First-principles data

the zirconium platinum silicide ZrPtSi (space group Pnma, orthorhombic) (+5.4% shear, axes [001] and [010]) was studied in MACE-MPA-0 (machine-learned potential), where its total energy per atom referenced to zero strain equals 16.51 meV per atom and its shear stress component equals 5.852 GPa.

Ge3Si (space group P3m1, trigonal) (ε_[0001] = -1.5%, uniaxial) was studied in GFN1-xTB (tight binding), where its total energy per atom referenced to zero strain equals 2.100 meV per atom and its uniaxial tensile stress (negative in compression) equals -1.879 GPa.

Within PET-MAD-S 1.6 (machine-learned potential), Ba2ZrTiO6 (space group P4mm) (-2% uniaxial strain along [100]) is found to have a total energy per atom referenced to zero strain of 4.353 meV per atom and a uniaxial tensile stress (negative in compression) of -5.051 GPa.

Within MACE-MPA-0 (machine-learned potential), the indium gallium aluminum oxide In2GaAlO6 (space group P-6m2, hexagonal) (-1.5% (0001) biaxial strain) is found to have a total energy per atom referenced to zero strain of 5.032 meV per atom and a half-trace of the in-plane stress tensor (compression negative) of -4.762 GPa.

Within MACE-MPA-0 (machine-learned potential), the hafnium zirconium oxide Hf3Zr2O10 (space group I4/mmm, tetragonal) (-1.5% (001) biaxial strain) is found to have a total energy per atom referenced to zero strain of 9.801 meV per atom and a half-trace of the in-plane stress tensor (compression negative) of -9.671 GPa.

the indium scandium nitride InScN2 (space group P3m1, trigonal) (under uniaxial strain of +2% in the [1-100] direction, other dimensions fixed) was studied in MACE-MPA-0+D3(BJ) (machine-learned potential), where its total energy per atom referenced to zero strain equals 3.524 meV per atom and its uniaxial tensile stress (negative in compression) equals 3.763 GPa.

Within Stillinger-Weber (force field), CdHgZn2S4 (space group P3m1) (-2% biaxial strain in the (0001) plane) is found to have a total energy per atom referenced to zero strain of 7.989 meV per atom and a half-trace of the in-plane stress tensor (compression negative) of -2.824 GPa.

FeCu3 intermetallic (space group P4/mmm, tetragonal) ((001)-plane biaxial strain: +2.4%, cell clamped out of plane) was studied in EAM (force field) (remark: doubtful), where its total energy per atom referenced to zero strain equals 10.49 meV per atom and its half-trace of the in-plane stress tensor (compression negative) equals 5.448 GPa.

Within PBE+D3(BJ), Ge2CO2 (space group I-4m2, tetragonal) (-3% (001) biaxial strain) is found to have a total energy per atom referenced to zero strain of 20.22 meV per atom and a half-trace of the in-plane stress tensor (compression negative) of -8.989 GPa.

Within MACE-MPA-0+D3(BJ) (machine-learned potential), orthorhombic ScGdO3 (+2% (001) biaxial strain) is found to have a total energy per atom referenced to zero strain of 8.662 meV per atom and a half-trace of the in-plane stress tensor (compression negative) of 5.408 GPa.

SiGe (space group Cm, monoclinic) (ε_[100] = +3%, uniaxial) was studied in Tersoff (force field), where its total energy per atom referenced to zero strain equals 8.295 meV per atom and its uniaxial tensile stress (negative in compression) equals 4.188 GPa.

wurtzite CdSe (under uniaxial strain of +2% in the [0001] direction, other dimensions fixed) was studied in DFT (PBE), where its total energy per atom referenced to zero strain equals 2.601 meV per atom and its uniaxial tensile stress (negative in compression) equals 1.431 GPa.

Se (space group P3_121, trigonal) (+4.5% shear, axes [11-20] and [1-100]) was studied in PET-OMat-S+D3(BJ) (machine-learned potential), where its total energy per atom referenced to zero strain equals 1.875 meV per atom and its shear stress component equals 0.528 GPa.

Mg4ZrSnO8 (space group P2/m) (+1.5% biaxial strain in the (001) plane) was studied in r2SCAN meta-GGA, where its total energy per atom referenced to zero strain equals 4.067 meV per atom and its half-trace of the in-plane stress tensor (compression negative) equals 4.054 GPa.

SrZrPt4 (space group F-43m) (+0.75% biaxial strain in the (110) plane) was studied in PET-MAD-S 1.6 (machine-learned potential), where its total energy per atom referenced to zero strain equals -1.087 meV per atom and its half-trace of the in-plane stress tensor (compression negative) equals -0.158 GPa.

Within r2SCAN+rVV10, hexagonal GeSb4Te7 (space group P-3m1, trigonal) (+2.4% (0001) biaxial strain) is found to have a total energy per atom referenced to zero strain of 8.521 meV per atom and a half-trace of the in-plane stress tensor (compression negative) of 1.749 GPa.

Within PET-MAD-S 1.6 (machine-learned potential), the hafnium tin oxide HfSnO4 (space group Cmmm, orthorhombic) (under uniaxial strain of +3% in the [100] direction, other dimensions fixed) is found to have a total energy per atom referenced to zero strain of 13.27 meV per atom and a uniaxial tensile stress (negative in compression) of 11.04 GPa.

Within r2SCAN+D3(BJ), InSb3Te6 (space group Cm) (+5.4% shear strain between [001] and [010]) is found to have a total energy per atom referenced to zero strain of 6.140 meV per atom and a shear stress component of 1.117 GPa.

PtAu intermetallic (space group R-3m, rhombohedral) (+1.6% (0001) biaxial strain) was studied in PET-OMAD-S (machine-learned potential), where its total energy per atom referenced to zero strain equals 6.186 meV per atom and its half-trace of the in-plane stress tensor (compression negative) equals 3.585 GPa.

Within DFT (PBE), Hf2Y2O7 pyrochlore (ε_[110] = +1%, uniaxial) is found to have a total energy per atom referenced to zero strain of 0.879 meV per atom and a uniaxial tensile stress (negative in compression) of 2.307 GPa.

Within DFT (PBEsol), TiO2(B) ((001)-plane biaxial strain: -3%, cell clamped out of plane) is found to have a total energy per atom referenced to zero strain of 34.27 meV per atom and a half-trace of the in-plane stress tensor (compression negative) of -15.90 GPa.

SiO2 (space group Pna21) (+1.6% uniaxial strain along [001], other dimensions held) was studied in DFT (PBEsol), where its total energy per atom referenced to zero strain equals 0.695 meV per atom and its uniaxial tensile stress (negative in compression) equals 0.978 GPa.

Within EAM (force field), β-Co (under uniaxial strain of -1.5% in the [110] direction, other dimensions fixed) is found to have a total energy per atom referenced to zero strain of 2.742 meV per atom and a uniaxial tensile stress (negative in compression) of -5.328 GPa.

the indium gallium oxide InGa3O6 (space group Cm, monoclinic) (-0.5% (010) biaxial strain) was studied in DFT (PBEsol), where its total energy per atom referenced to zero strain equals 0.506 meV per atom and its half-trace of the in-plane stress tensor (compression negative) equals -1.018 GPa.